1. Ru (P6_3/mmc), free-standing wire, 1.51 nm across and running along [2-1-10],, 36 atoms in one repeat length: PBEsol on rescaled r2SCAN geometries (remark: functionals differ widely on its moments; its moments gain little, and may vanish with more k-points) maximum atomic magnetic moment 0.00 Bohr magnetons